{"compound": "amorphous SiO2 surface with an OH density of 4.1 nm⁻²", "system": "reaction O-[C6H12BO2]* + MoO2Cl2 → O-MoOCl2(O[C6H12BO2])* at a full inhibitor layer of pinacolborane (bound by HBpin + H* → BC6H12O2* + H2; 2.8 per nm²), less one molecule per cell,, 1.45 nm² cell, gas at 10 Pa", "method": "transition-state theory on r²SCAN+rVV10", "remark": "not checked against measurements; one patch of a glass that a learned potential made; the slab has a lower form; with estimated vibrations", "log10 of the frequency factor for reaction of the adsorbed molecule in s⁻¹ at 400 °C": 11.7, "log10 of the rate constant from the adsorbed state in s⁻¹ at 400 °C": 1.0}
{"compound": "HfO2 in the orthorhombic Pbcn structure with 6.25% Si substitution on the cation sublattice", "system": "clamped to the polar phase's (111) plane at +3% biaxial strain, in its own lowest orientation, one quasi-random Hf30Si2O64 cell", "method": "r²SCAN+rVV10", "remark": "not checked against measurements", "relative energy ΔE (vs. monoclinic film) [meV per formula unit]": 26.6}
{"compound": "LaF3(0001)", "system": "reaction LaBr2* + F* → La vacancy + LaFBr2(g) at a top La atom (originally bonded to 9 F), 1.33 nm² cell", "method": "ωB97M-V//r²SCAN+rVV10", "remark": "not checked against measurements", "etch product desorption energy [eV]": 6.98}
{"compound": "O-deficient site (V_O) with 2 H added, close to the a-Al2O3/a-In3GaZn2O8 interface", "system": "6.7 Å into the amorphous In3GaZn2O8 from interface 2", "method": "r2SCAN", "remark": "one site in one model; one charge is only metastable; the glass itself may hold the carrier; the passivant doesn't stay bonded at the defect; the defect moves or rebonds away from this site; an unsure charge correction; the same calculation in HSE06 missed its lab check", "defect level (+4/+2) above EV of a-In3GaZn2O8 [eV]": 1.58}
{"compound": "baddeleyite-type HfO2", "system": "Hf-site vacancy, charge +1, spin 1/2, about C1 symmetry", "method": "PBEsol on HSE06 geometries", "remark": "a lower, rearranged state exists; the state is in doubt", "net unpaired spin on all hafnium atoms combined [electrons]": -0.01, "net unpaired spin on all oxygen atoms combined [electrons]": 1.01}
{"compound": "gas-phase dissociative electron attachment e⁻ + cyclohexene → C6H9⁻ (SMILES [CH]1C=CCCC1) + H", "method": "B2GP-PLYP-D3(BJ)//ωB97X-D3(BJ)", "remark": "not checked against measurements", "thermodynamic threshold (T = 0 K) [eV]": 3.28}
{"compound": "α-Al2O3", "space_group": "R-3c", "system": "interstitial Fe atom, charge -1, spin 1/2, about C1 symmetry, nucleus: O with 3 Al at 1.73 to 1.87 Å, 2.77 Å from the atom with the most spin", "method": "HSE06", "remark": "this charge is never the stable one", "isotropic part of the ¹⁷O hyperfine tensor [MHz]": 59.5, "axial component of the ¹⁷O hyperfine tensor, (A∥ − A_iso)/2 [MHz]": 3.78, "Voronoi atomic spin population ρ [electrons]": -0.038, "Ns↑ − Ns↓ in the atom's PAW sphere [electrons]": -0.006, "local p-channel spin population (PAW-sphere projection) [electrons]": -0.021}
{"compound": "gas-phase dissociation Ta(O)Me2 → TaMe2 + O", "method": "B2GP-PLYP-D3(BJ)//ωB97X-D3(BJ)", "remark": "not checked against measurements; spin-contaminated", "energy required to break the bond at T = 0 K [eV]": 8.46}
{"compound": "rutile TiO2 with 2 Mg for Ti and 2 O vacancies in 8 formula units", "system": "lowest arrangement found, stress-free, space group P1, the ideal rutile cell's axes a ≤ b, single domain at 0 K and fixed strain", "method": "LDA", "remark": "the same calculation in r2SCAN+rVV10 missed its lab check; the rutile cell is probably only metastable; undoped rutile TiO2 comes out much too soft", "large-signal permittivity along b over ±1 MV/cm": 27.2, "field-induced polarization at 1 MV/cm along the b axis, for the stiffer field polarity [μC/cm²]": 2.28, "stored energy density at 1 MV/cm along the b axis for the stiffer field polarity [J/cm³]": 1.13, "change in polarization on applying 1 MV/cm along the softer of the ±b directions [μC/cm²]": 2.35, "stored energy density U under an electric field of 1 MV/cm in the more polarizable sense along b [J/cm³]": 1.18}
{"compound": "near-interface oxygen vacancy in a-SiO2/a-InGaZnO4, structural model 2", "system": "3.0 Å into the amorphous SiO2 from interface 2, at a site bonded to 2 Si", "method": "HSE06", "remark": "one site in one model; a metastable level; a nearby site is lower; a lower state of another sort isn't counted; this method missed its lab check; includes rebonding", "vertical charge transition level above the VBM of amorphous InGaZnO4 (charge 0 → +1) [eV]": 0.10, "Franck-Condon relaxation energy in charge state +1 after the vertical transition from 0 [eV]": 1.81, "ΔQ = (Σ mi ΔR_i²)^½ between charge states +1 and 0 [amu^½ Å]": 14.4}
{"compound": "cubic Ta", "space_group": "Im-3m", "system": "free-standing (110) slab, 1.17 nm thick,, 5 atomic layers, with 6.5 O atoms/nm² adsorbed in an ordered layer on the top face", "method": "RPBE on rescaled r²SCAN geometries", "density of states at the Fermi energy per conductor atom [states/(eV atom)]": 1.35}
{"compound": "reaction SiF* → F* + Si* on Si-terminated hexagonal MoSi2(10-11)", "method": "harmonic transition-state theory on optB88-vdW//rev-vdW-DF2", "remark": "the same calculation in rev-vdW-DF2 missed its lab check on barriers", "log10(kf/s⁻¹) at 200 °C": 2.0, "log10(kf/s⁻¹) at 300 °C": 3.8, "log10(kf/s⁻¹) at 400 °C": 5.1, "300 °C reverse rate constant per site at unit coverages, log10(k/s⁻¹)": 4.5}
{"compound": "cleavage of the Ge–O bond by HF in water for the GeH2(SiH3)-OH cluster model of SiGe", "system": "3 further explicit waters, etchant at 1 mol/L, associative path", "method": "B3LYP-D4/C-PCM", "remark": "this method missed its lab check", "Gibbs free energy increase at 25 °C between the two points that define the ωB97M-V barrier [kJ/mol]": 60.8}
{"compound": "Sn_5 on unpassivated Si(100) p(2×2) (buckled-dimer reconstruction)", "system": "lowest form found, unreacted with the surface", "method": "r²SCAN+rVV10", "remark": "this method missed its lab check; the flat form isn't level", "Eb = (E_slab + n E_atom − E_cluster/slab)/n [eV]": 3.85, "dissociation energy into adsorbed 3-atom and 2-atom clusters [eV]": 0.19}
{"compound": "zinc-doped tetragonal ZrO2 (space group P42/nmc) with Zn on 6.25% of its cation sites and compensating vacancies on 3.12% of its O sites", "system": "stress-free, one quasi-random Zr30Zn2O62 cell", "method": "r²SCAN+rVV10", "remark": "not checked against measurements", "calculated bandgap (counting any defect levels) [eV]": 4.37}
{"compound": "pair of neutral V and Au atoms in vacuum", "system": "lowest electronic state found, head-on collision, by centre-of-mass energy", "method": "scalar-relativistic Hartree-Fock", "remark": "not checked against measurements", "r_min(E = 1 eV) [Å]": 2.050, "r_min(E = 3 eV) [Å]": 1.923, "r_min(E = 10 eV) [Å]": 1.670, "r_min(E = 30 eV) [Å]": 1.396, "r_min(E = 100 eV) [Å]": 1.104, "r_min(E = 300 eV) [Å]": 0.868}
{"compound": "hexagonal Ru", "space_group": "P63/mmc", "system": "free-standing (0001) slab, 1.71 nm thick,, 8 atomic layers, with 7.9 F atoms/nm² adsorbed in an ordered layer on the top face", "method": "PBEsol on rescaled r²SCAN geometries", "remark": "not checked against measurements", "energy of adsorption per fluorine atom from 1/2 F2, negative when bound, neglecting zero-point vibrations [eV]": -3.01}
{"compound": "pristine W(110)", "system": "octylphosphonic acid adsorbed, 1.48 nm² cell", "method": "rev-vdW-DF2//r²SCAN+rVV10", "remark": "this method missed its lab check on desorption; crowded by its periodic images", "molecular adsorption energy (negative if bound) [eV]": -2.14}
{"compound": "In-Ga-Zn oxide (amorphous, 2:1:1 metal atomic ratio)", "system": "Zn atom (bonded to 4 O at 1.88 to 1.98 Å), defect-free, quenched sample 7", "method": "r2SCAN", "remark": "such values missed their lab check; a learned potential made the glass", "⁶⁷Zn C_Q [MHz]": 13.3, "ηQ": 0.88}
{"compound": "the gas-phase reaction RhCp(C2H4)(CO) → RhCp(C2H4) + CO", "method": "a collision-limit estimate on r²SCAN-D4//PBE0-D3(BJ)", "remark": "not checked against measurements", "log10 of the upper limit to the high-pressure-limit rate constant (s⁻¹) at 200 °C": -8.4, "log10 of the upper limit to the high-pressure-limit rate constant (s⁻¹) at 300 °C": -3.8, "log10 of the upper limit to the high-pressure-limit rate constant (s⁻¹) at 400 °C": -0.6}
{"compound": "dissociation of Ga(CF3)3⁺ into Ga(CF3)2⁺ and CF3 in the gas phase", "method": "ωB97M-V//ωB97X-D3(BJ)", "remark": "not checked against measurements", "dissociation energy D_0 [eV]": 0.55}
{"compound": "OH⁻-mediated Al–O bond scission in the Al2O3 model cluster Al(OH)2(H2O)-OAl(OH)2(H2O) in water", "system": "3 further explicit waters, etchant at 1 mol/L, hydrolysis", "method": "ωB97M-V/C-PCM//B3LYP-D4", "remark": "this method missed its lab check; the change with temperature is unreliable; the metal has fewer neighbors than in many solids, so may react far more easily than its film; the metal may hold too few waters; ωB97M-V's barriers on metals are below measured ones; forms with a further bridge, which can be much lower, were left out", "log10 of the reaction rate per bond in 1/s from the Eyring equation at 80 °C with 1 M etchant": 8.8}
{"compound": "the aqueous cleavage of the Si-C bond of Si(OSiH3)3-CH3 (a cluster model of a low-k organosilicate) by acid hydrolysis with H3O⁺", "system": "3 further explicit waters, etchant at 1 mol/L, direct path with no adduct", "method": "PBE0-D3(BJ)/SMD//B3LYP-D4", "remark": "this method missed its lab check; probably too high, as the hydronium must stay beside the bond", "effective activation Gibbs energy at 25 °C (maximum rise above the lowest preceding minimum, reactants included) [kJ/mol]": 200.9, "log10 of the reaction rate per bond in 1/s from the Eyring equation at 25 °C with 1 M etchant": -22.4}
{"compound": "gas-phase reaction Ru(C6H6)(dmbd) → Ru(C6H6) + dmbd", "system": "dmbd: 2,3-dimethylbutadiene", "method": "a collision-limit estimate on CCSD(T)//PBE0-D3(BJ)", "remark": "not checked against measurements", "log10 of the upper limit to the high-pressure-limit rate constant (s⁻¹) at 200 °C": -21.6, "log10 of the upper limit to the high-pressure-limit rate constant (s⁻¹) at 300 °C": -14.3, "log10 of the upper limit to the high-pressure-limit rate constant (s⁻¹) at 400 °C": -9.3}
{"compound": "substitutional F at a lattice site 0.7 Å below the stepped Rh(211) surface", "system": "F relaxes off the site", "method": "rev-vdW-DF2", "remark": "this method missed its lab check on pure metals; metastable, as the impurity lies lower away from the site", "formation energy of substitutional F on the Rh site relative to HF(g) − 1/2 H2(g) and Rh(s) [eV]": 1.28, "segregation energy relative to the equivalent site 4.5 Å below the surface (negative if this site is favored) [eV]": -2.39}
{"compound": "bare Cu(111)", "system": "ordered monolayer of the thiol C2H6S (R-SH → RS* + ½ H2, R = ethyl), 3.64 molecules per nm², 1 per cell", "method": "optB88-vdW on rev-vdW-DF2 geometries", "remark": "not checked against measurements; noisy by about 0.05 eV", "substrate workfunction (WF) before SAM deposition [eV]": 5.08}
{"compound": "amorphous InGaZnO4 of low density (4.75 g/cm³)", "system": "Ga atom (bonded to 4 O; 3.24 Å from the defect) at an O vacancy (charge 0; the missing O was bonded to 3 In; nearest metals In at 1.8 Å, In at 1.9 Å, In at 2.3 Å, Ga at 3.2 Å and Zn at 3.6 Å)", "method": "r2SCAN", "remark": "not checked against measurements; a learned potential made the glass; with the core hole its sign may differ", "initial-state Ga 1s binding energy relative to the average for gallium in the defect-free film [eV]": -0.09, "Ga 1s BE shift (initial state only, same atom, defective minus pristine) [eV]": 0.05}
{"compound": "In-Ga-Zn oxide (amorphous, 1:1:2 metal atomic ratio)", "system": "Zn atom (bonded to 4 O at 1.92 to 2.10 Å), defect-free, quenched sample 5", "method": "r2SCAN", "remark": "such values missed their lab check; a learned potential made the glass", "⁶⁷Zn C_Q [MHz]": 23.6, "ηQ": 0.37}
{"compound": "the reaction CH2C(O)O* + O* → CHC(O)O* + OH* on Mo(321)", "method": "harmonic transition-state theory on RPBE//rev-vdW-DF2", "log10 k_fwd (s⁻¹ per site, unit coverages) at 200 °C": 0.2, "log10 k_fwd (s⁻¹ per site, unit coverages) at 300 °C": 2.4, "log10 k_fwd (s⁻¹ per site, unit coverages) at 400 °C": 4.0, "300 °C reverse rate constant per site at unit coverages, log10(k/s⁻¹)": 4.0}
{"compound": "amorphous Al2O3 on the (001) surface of bixbyite In2O3", "system": "mean line of the regular O atoms inside the amorphous Al2O3 in a stack", "method": "r²SCAN ΔSCF on HSE06 geometries", "remark": "one small model of the interface; includes this model's interface dipole", "core-level O 1s binding-energy shift (relative to the mean line inside the bixbyite In2O3) [eV]": 1.11}
{"compound": "formation of the WFCl2⁺/Cl⁻ ion pair in electron collisions with free WFCl3 molecules", "method": "r²SCAN-D4//ωB97X-D3(BJ)", "remark": "not checked against measurements; a ground state's spin is unsure", "thermodynamic threshold (T = 0 K) [eV]": 8.52}
{"compound": "dissociative (e,2e) ionization of gas-phase Cr(CO)5 to CO⁺ and neutral Cr(CO)4", "method": "ωB97M-V//ωB97X-D3(BJ)", "thermodynamic threshold (T = 0 K) [eV]": 15.75}